DFT results

Compound; Space group; System; Theory; Adsorption energy of the undissociated H₂ molecule with the r²SCAN meta-GGA [eV]
(01-111)-oriented SrSn₃Te₄ surface; R-3m, #166; -; r²SCAN; -0.10
(110)-oriented B2 ZrZn surface; -; -; r²SCAN; -0.43
(311)-oriented C15 YRh₂ surface; -; -; r²SCAN; -0.16
(131)-oriented CaMg₄Zn₂ surface; Cmmm, #65; -; r²SCAN; -0.08
(10-2)-oriented Y₆Rh₂C surface; P2₁/c, #14; -; r²SCAN; -0.10
(10-14)-oriented HgSn(BO₃)₂ surface; R-3, #148; -; r²SCAN; -0.15
(100)-oriented Ag₂CdGeS₄ surface; Pna2₁, #33; -; r²SCAN; -0.06
ScZr2N3; Immm; (103) surface; r²SCAN; -0.11
(001)-oriented BaCu₃O₄ surface; Cmmm, #65; -; r²SCAN; -0.08
(100)-oriented Co₃InN surface; Pm-3m, #221; -; r²SCAN; -0.09
(110)-oriented Ba₂NbVO₆ surface; I4/mmm, #139; -; r²SCAN; -0.25
(001)-oriented Dy₂Er₃S₇ surface; C2/m, #12; -; r²SCAN; -0.19
(21-31)-oriented Ni₄Ga₃Si surface; R3, #146; -; r²SCAN; -0.48
PrAg8Al4; I4/mmm; (101) surface; r²SCAN; -0.18
(111)-oriented ZrTaN₃ surface; Ibca, #73; -; r²SCAN; -0.16
(111)-oriented AuCu3-type ScIn₃ surface; -; -; r²SCAN; -0.28
(100)-oriented zircon-type LaVO₄ surface; -; -; r²SCAN; -0.11
(10-14)-oriented dolomite-type SrSn(BO₃)₂ surface; -; -; r²SCAN; -0.10
(01-12)-oriented LuCuO₂ surface; R-3m, #166; -; r²SCAN; -0.14
(010)-oriented Sc₃GeSe₂ surface; Immm, #71; -; r²SCAN; -0.19